First-principles data

| formula | space group | system | theory | result | lab value |
|---|---|---|---|---|---|
| beryllium orthosilicate (Be2SiO4) | R-3 | - | r2SCAN+rVV10 | volumetric mass density 2.98 g/cm3; decomposition energy (negative if stable) -19 meV atom⁻¹; E_coh 6.48 eV atom⁻¹ | density 3 g/cm³ (phenacite) |
| MnSc2Se2S2 | Cm | - | DFT (r2SCAN) | volumetric mass density 4.03 g/cm3; decomposition energy (negative if stable) 32 meV atom⁻¹; E_coh 4.94 eV atom⁻¹ | - |
| Li3Cu13 | Amm2 | - | DFT (r2SCAN) | volumetric mass density 7.60 g/cm3; decomposition energy (negative if stable) 17 meV atom⁻¹; E_coh 3.46 eV atom⁻¹; D(EF) 0.30 per eV per atom | - |
| Bi2Al4O9 | Pbam | - | DFT (r2SCAN) | volumetric mass density 6.21 g/cm3; decomposition energy (negative if stable) -27 meV atom⁻¹; E_coh 5.63 eV atom⁻¹ | density 6220 kg/m³ |
| LaCoAs2 | P4/nmm | - | DFT (r2SCAN) | volumetric mass density 7.12 g/cm3; decomposition energy (negative if stable) 111 meV atom⁻¹; E_coh 4.51 eV atom⁻¹; D(EF) 0.52 per eV per atom | - |
| Fe4CoAl | P4/mmm | - | DFT (r2SCAN) | volumetric mass density 7.21 g/cm3; decomposition energy (negative if stable) 74 meV atom⁻¹; E_coh 4.63 eV atom⁻¹; D(EF) 0.59 per eV per atom | - |
| MnGa2Al6 | P-62m | - | DFT (r2SCAN) | volumetric mass density 4.21 g/cm3; decomposition energy (negative if stable) 88 meV atom⁻¹; E_coh 3.40 eV atom⁻¹; D(EF) 0.31 per eV per atom | - |
| Ti2MoC2 | C2/m | - | DFT (r2SCAN) | volumetric mass density 6.06 g/cm3; decomposition energy (negative if stable) 126 meV atom⁻¹; E_coh 6.70 eV atom⁻¹; D(EF) 0.51 per eV per atom | - |
| K2HgGeSe4 | I-42m | - | DFT (r2SCAN) | volumetric mass density 4.94 g/cm3; decomposition energy (negative if stable) -1 meV atom⁻¹; E_coh 2.85 eV atom⁻¹ | - |
| TiSn2O6 | P4_2/mnm | - | DFT (r2SCAN) | volumetric mass density 6.10 g/cm3; decomposition energy (negative if stable) 33 meV atom⁻¹; E_coh 5.46 eV atom⁻¹ | - |
| germanium(II) selenide (GeSe) | R-3m | - | DFT (r2SCAN) | volumetric mass density 5.01 g/cm3; decomposition energy (negative if stable) 5 meV atom⁻¹; E_coh 3.44 eV atom⁻¹ | GeSe (Pnma): cohesive energy 642 kJ/mol, or 3.33 eV per atom (heats of formation); GeSe (orthorhombic, Pnma): density 5.56 g/cm³ |
| ZnAlON | Pca2_1 | - | DFT (r2SCAN) | volumetric mass density 4.61 g/cm3; decomposition energy (negative if stable) 9 meV atom⁻¹; E_coh 4.86 eV atom⁻¹ | - |
| Sc3In3Ga2TaO14 | P321 | no spin | DFT (r2SCAN) | volumetric mass density 5.83 g/cm3; E_coh 5.63 eV atom⁻¹; D(EF) 0.044 per eV per atom | - |
| NbRu2 | P63/mmc | - | DFT (r2SCAN) | volumetric mass density 10.91 g/cm3; decomposition energy (negative if stable) 105 meV atom⁻¹; E_coh 6.50 eV atom⁻¹; D(EF) 0.86 per eV per atom | - |
| gamma-titanium monohydride | P4_2/mmc | - | DFT (r2SCAN) | volumetric mass density 4.10 g/cm3; decomposition energy (negative if stable) -8 meV atom⁻¹; E_coh 3.93 eV atom⁻¹; D(EF) 0.44 per eV per atom | - |
| aluminium arsenite (AlAsO3) | R-3 | - | DFT (r2SCAN) | volumetric mass density 3.81 g/cm3; decomposition energy (negative if stable) -2 meV atom⁻¹; E_coh 5.29 eV atom⁻¹ | - |
| barium digermanate (BaGe2O5) | Cmce | - | r2SCAN+rVV10 | volumetric mass density 6.22 g/cm3; decomposition energy (negative if stable) -2 meV atom⁻¹; E_coh 5.39 eV atom⁻¹ | - |
| Ti3B4 | Immm | - | DFT (r2SCAN) | volumetric mass density 4.58 g/cm3; decomposition energy (negative if stable) -3 meV atom⁻¹; E_coh 6.54 eV atom⁻¹; D(EF) 0.30 per eV per atom | density 4.56 g/cm³ (orthorhombic, theoretical (X-ray) density) |
| Nb3P2 | P4/m | - | DFT (r2SCAN) | volumetric mass density 7.11 g/cm3; decomposition energy (negative if stable) 47 meV atom⁻¹; E_coh 6.18 eV atom⁻¹; D(EF) 0.50 per eV per atom | - |
| DyFe6GaGe5 | P-6m2 | - | DFT (r2SCAN) | volumetric mass density 8.32 g/cm3; decomposition energy (negative if stable) -15 meV atom⁻¹; D(EF) 0.34 per eV per atom | - |
| HfWN2 | P4/mmm | no spin | DFT (r2SCAN) | volumetric mass density 14.95 g/cm3; E_coh 6.81 eV atom⁻¹; D(EF) 0.561 per eV per atom | - |
| Al3AsSe3 | Cm | - | r2SCAN+rVV10 | volumetric mass density 3.86 g/cm3; decomposition energy (negative if stable) 13 meV atom⁻¹; E_coh 4.07 eV atom⁻¹ | - |
| AlCrF6 | Fm-3m | - | DFT (r2SCAN) | volumetric mass density 3.16 g/cm3; decomposition energy (negative if stable) 30 meV atom⁻¹; E_coh 4.99 eV atom⁻¹ | - |
| ordered Mg0.8Cd0.2O | C2/m | - | DFT (r2SCAN) | volumetric mass density 4.75 g/cm3; decomposition energy (negative if stable) 58 meV atom⁻¹; E_coh 4.78 eV atom⁻¹ | - |